* ZrRhAu2 (I4/mmm): r2SCAN permittivity at 633 nm (ε1) 22, permittivity at 633 nm (ε2) 25